Calculated properties

Calculations on the point defect Au_Zn in hexagonal ZnNb4C2P (No. 187) (on 1 of 4 sublattice sites) with HSE06 yield a substitution energy E_sub of -0.11 eV.

Calculations on the point defect Cl_Se in rhombohedral TaLi3SSe3 (No. 160) (on 1 of 12 sublattice sites) with r²SCAN yield a substitution energy E_sub of 0.46 eV.

In the lab, undoped MoNiO4 (C2/m) shows an optical gap of 2.81 eV (powder, UV-Vis diffuse reflectance). With r²SCAN, we obtain for the point defect Mg_Mo (site 1 of 2) in α-MoNiO4 (No. 12) (on 1 of 4 sublattice sites) a theoretical largest energy gap near the Fermi level of 0.227 eV and a theoretical highest occupied to lowest unoccupied eigenvalue gap of 0.227 eV.

With PBEsol, we obtain for rhombohedral SnSc2N(11-20) (No. 166) (thickness t = 9.8 Å) an E_vac − E_F of 3.14 eV.

Calculations on the point defect S_Se in triclinic HgMnC4N4Se4 (No. 1) (on 1 of 8 sublattice sites) with LDA yield a theoretical largest energy gap near the Fermi level of 1.777 eV and a theoretical highest occupied to lowest unoccupied eigenvalue gap of 1.777 eV.

Calculations on monoclinic AgCaSr(001) (No. 12) (thickness t = 7.2 Å) with PBEsol yield an E_vac − E_F of 2.75 eV.

Calculations on the neutral point defect Vac_O (site 1 of 4) in monoclinic Cd3LiRbO4 (No. 8) (27 atoms per supercell) with TM yield a theoretical largest energy gap near the Fermi level of 1.259 eV and a theoretical highest occupied to lowest unoccupied eigenvalue gap of 1.259 eV.

Calculations on monoclinic Sn2Co3Sc2 (No. 8) with LDA yield an electronic density of states near the Fermi level (within about 0.4 eV) of 0.871 states/eV per atom.

Calculations on tetragonal AuPd4Ba2Ge3 (No. 115) with PBEsol yield an electronic density of states near the Fermi level (within about 0.4 eV) of 0.530 states/eV per atom.

Calculations on the point defect Sb_Bi (5-fold site) in triclinic Bi2Pd2Sr (No. 2) (on 1 of 12 sublattice sites) with vdW-DF3-opt2 (remark: doubtful: it includes the strain energy of another functional's geometry) yield a substitution energy E_sub of -0.51 eV.

With r2SCAN+SOC, we obtain for the neutral point defect Vac_Ca (12-fold site) in monoclinic Ga9Pt2Ca3 (No. 12) (28 atoms per supercell) an electronic density of states near the Fermi level (within about 0.4 eV) of 0.304 states/eV per atom.

Calculations on tetragonal ordered Ta0.75Nb0.25Ru (No. 139) with r²SCAN yield an atomic volume of 15.8 Å³/atom.

With HISS, we obtain for Be substituting for Ga (6-fold site) in Ga2GeO5 (Pnnm) (1 in 8) (remark: doubtful) a theoretical largest energy gap near the Fermi level of 4.323 eV.

With r²SCAN, we obtain for the point defect Ba_Ca (next to 1 Ca, 12 Pt and 3 Sr) in monoclinic ordered Sr0.25Ca0.75Pt2 (No. 8) (on 1 of 9 sublattice sites) a substitution energy E_sub of 0.52 eV.

Calculations on the neutral point defect In_P (site 1 of 2) in monoclinic ordered In0.75Al0.25P0.75As0.25 (No. 8) (32 atoms per supercell) with r²SCAN (remark: doubtful: the moment doesn't fit the electron count, so bands are partly filled on this k-mesh) yield a net μ_spin per cell of 1.333 μ_B and a maximum atom-resolved spin moment of 0.165 μ_B.

With HSE06, we obtain for a (110)-cut slab of CuNiY (approximately 9 Å thick, indexed in the ordered unit cell, with Zn on the outermost Cu sites) a theoretical bandgap of 0.00 eV.

Calculations on a (100)-cut slab of Ga2AuPdCa (~8 Å thick, indexed on the ordered crystal's axes) with PBEsol yield a theoretical bandgap of 0.00 eV.

Calculations on tetragonal ZrScP2 (No. 123) with LDA+SOC yield a theoretical bandgap of 0.00 eV.

With r²SCAN, we obtain for the point defect Al_Ga in tetragonal GaCd2AgTe4 (No. 121) (on 1 of 4 sublattice sites) a unit cell dimension a of 6.469 Å, a unit cell dimension c of 12.60 Å, an average of the 4 shortest interatomic distances from the doping site of 2.636 Å and a volumetric strain based on volume per atom of 0.021 %.

With HISS, we obtain for Sc3HfPd4 (R-3m) an electronic density of states near the Fermi level (within about 0.2 eV) of 0.471 states/eV per atom.

With LDA, we obtain for monoclinic MnV10(100) (No. 12) (thickness t = 20.6 Å) (remark: doubtful: it includes the strain energy of another functional's geometry) a γ_surf of 3.10 J/m2.

Calculations on the point defect Hf_Ta in rhombohedral TaBa3NaO6 (No. 167) (on 1 of 4 sublattice sites) with PET-OMat-S (machine-learned potential) yield a substitution energy E_sub of 0.32 eV.

With MS1, we obtain for the (11-20) surface of LaAuSi (P-6m2) (4.3 Å film) a theoretical bandgap of 0.00 eV.

With HISS, we obtain for the (100) surface of BaMgBiH (P4/nmm) (4.7 Å film) a theoretical bandgap of 1.75 eV.